{"compound": "AgCuGa2Se4", "space_group": "I-4", "system": "+2% biaxial strain in the (001) plane, other dimensions held", "method": "GGA-PBE", "⟨dNN⟩ [Å]": 2.516, "shortest Se–neighbor distance in the first coordination shell [Å]": 2.490, "maximum distance from Se to its first-shell neighbors [Å]": 2.674}
{"compound": "AgCrF4", "space_group": "P2/c", "method": "r²SCAN", "largest atomic spin magnetic moment [μB]": 2.880}
{"compound": "ordered Sn0.875Ge0.125", "space_group": "P-43m", "system": "+0.75% isotropic strain within the (110) plane", "method": "GGA-PBE", "atomic volume [Å3/atom]": 35.5}
{"compound": "In2AlP2As", "space_group": "P3m1", "method": "GGA-PBE", "cell length a [Å]": 4.161, "c [Å]": 10.18, "crystallographic density Dx [g/cm^3]": 4.282, "⟨dNN⟩ [Å]": 2.493, "shortest Al–neighbor distance in the first coordination shell [Å]": 2.374, "maximum distance from Al to its first-shell neighbors [Å]": 2.523}
{"compound": "rock-salt VC", "space_group": "Fm-3m", "system": "at 3 GPa", "method": "GGA-PBEsol", "DOS near EF (about ±0.2 eV) [states/eV per atom]": 0.543, "mean Fermi speed [10⁵ m/s]": 4.808}
{"compound": "ordered ScIn0.5Ga0.5O3", "space_group": "R3", "method": "HSE", "computed Eg (direct) [eV]": 4.865}
{"compound": "PtNiSi2", "space_group": "Pmc21", "system": "at a pressure of 5 GPa", "method": "PET-OMAD-S (machine-learned potential)", "atomic volume [Å3/atom]": 13.0}
{"compound": "Hf3Zr4C2N5", "space_group": "I4mm", "system": "+0.8% isotropic strain within the (001) plane", "method": "GGA-PBEsol", "DOS near EF (about ±0.4 eV) [states/eV per atom]": 0.266, "elastic strain energy [meV per atom]": 2.761, "mean in-plane normal stress in the tension-positive convention [GPa]": 4.860}
{"compound": "In5AlN6", "space_group": "R3", "method": "rSCAN", "electron band mass [mₑ]": 0.08}
{"compound": "Cu2WS2Se2", "system": "nanosheet", "method": "GLLB-SC", "electron band mass [mₑ]": 1.14}
{"compound": "ordered W0.75Mo0.25Se2", "space_group": "P-6m2", "system": "at a pressure of 4 GPa", "method": "PBE+D3(BJ)", "cell length a [Å]": 3.239, "c [Å]": 24.66, "crystallographic density Dx [g/cm^3]": 9.482, "⟨dNN⟩ [Å]": 2.519, "shortest W–neighbor distance in the first coordination shell [Å]": 2.522, "maximum distance from W to its first-shell neighbors [Å]": 2.522}
{"compound": "ordered In0.75Ga0.25Sb0.5P0.5", "space_group": "Cmm2", "method": "GGA-PBEsol", "atomic volume [Å3/atom]": 28.3}
{"compound": "TlCu2Br3", "space_group": "Cmcm", "method": "GGA-PBEsol", "atomic volume [Å3/atom]": 25.9}
{"compound": "Al3AsSb2", "space_group": "Imm2", "method": "DFT-LDA", "atomic volume [Å3/atom]": 26.5}
{"compound": "rock-salt NaCl", "space_group": "Fm-3m", "method": "DFT-LDA", "directional harmonic mean hole mass ⟨1/mh*⟩⁻¹ [mₑ]": 1.120}
{"compound": "Na2PdGeO4", "space_group": "P-3m1", "method": "PET-OMat-S (machine-learned potential)", "atomic volume [Å3/atom]": 14.5}
{"compound": "NiCdO4", "space_group": "Imma", "system": "at 9 GPa", "method": "GGA-PBEsol", "DOS near EF (about ±0.4 eV) [states/eV per atom]": 0.252}
{"compound": "Mg3CdHg2Te6", "space_group": "Pm", "method": "GGA-PBE", "electron band mass [mₑ]": 0.05}
{"compound": "MgH2O2", "system": "sheet", "method": "HSE", "computed band gap [eV]": 4.67}
{"compound": "MoB", "space_group": "I41/amd", "system": "+2% uniaxial strain along [110], other dimensions held", "method": "PET-MAD-S 1.6 (machine-learned potential)", "elastic strain energy [meV per atom]": 6.291, "uniaxial stress (+ tensile, − compressive) [GPa]": 9.616}
{"compound": "rock-salt gallium nitride", "system": "-1.5% isotropic strain within the (001) plane", "method": "GGA-PBE", "lowest optical phonon frequency at Γ (imaginary shown as negative) [cm⁻¹]": 74.93}
{"compound": "ordered HgS0.5Se0.5", "space_group": "Cm", "system": "+2.4% isotropic strain within the (010) plane", "method": "DFT-LDA", "elastic strain energy [meV per atom]": 7.303, "mean in-plane normal stress in the tension-positive convention [GPa]": 1.877}
{"compound": "ordered Sn0.5Si0.5C", "space_group": "P3m1", "method": "GGA-PBEsol", "directional harmonic mean hole mass ⟨1/mh*⟩⁻¹ [mₑ]": 0.467}
{"compound": "Cd3HgS4", "space_group": "Cm", "method": "GGA-PBEsol", "computed Eg (direct) [eV]": 0.632}